Calculated properties

MgCd2Br6 [C2/m] by r²SCAN+SOC -> valence-band spin-splitting energy 0.00 meV, coefficient α of the SOC-induced valence-band spin splitting 0.00 eV Å, conduction-band spin splitting Δc 0.00 meV, linear spin-splitting coefficient of the conduction band 0.00 eV Å
RbLi2(BH4)3 [P6_222] by r²SCAN+SOC -> valence-band spin-splitting energy 0.00 meV, conduction-band spin splitting Δc 0.00 meV
Fr2AgAlCl6 [Fm-3m] by r²SCAN+SOC -> valence-band spin-splitting energy 0.00 meV, coefficient α of the SOC-induced valence-band spin splitting 0.00 eV Å, conduction-band spin splitting Δc 0.00 meV, linear spin-splitting coefficient of the conduction band 0.00 eV Å
RaPb2BrF5 [P4/nmm] by r²SCAN+SOC -> valence-band spin-splitting energy 0.00 meV, coefficient α of the SOC-induced valence-band spin splitting 0.00 eV Å, conduction-band spin splitting Δc 0.00 meV, linear spin-splitting coefficient of the conduction band 0.00 eV Å
Ba2InTaS6 [P2_1/c] by r²SCAN+SOC -> valence-band spin-splitting energy 0.00 meV, coefficient α of the SOC-induced valence-band spin splitting 0.00 eV Å, conduction-band spin splitting Δc 0.00 meV, linear spin-splitting coefficient of the conduction band 0.00 eV Å
CaTi(PO4)2 [C2/c] by r²SCAN+SOC -> valence-band spin-splitting energy 0.00 meV, coefficient α of the SOC-induced valence-band spin splitting 0.00 eV Å, conduction-band spin splitting Δc 0.00 meV, linear spin-splitting coefficient of the conduction band 0.00 eV Å
CuBe2GaSe4 [I-42m] by r²SCAN+SOC -> valence-band spin-splitting energy 1 meV, coefficient α of the SOC-induced valence-band spin splitting 0.09 eV Å, conduction-band spin splitting Δc 0.00 meV
Cs3Cd2F7 [I4/mmm] by r²SCAN+SOC -> valence-band spin-splitting energy 0.00 meV, coefficient α of the SOC-induced valence-band spin splitting 0.00 eV Å, conduction-band spin splitting Δc 0.00 meV, linear spin-splitting coefficient of the conduction band 0.00 eV Å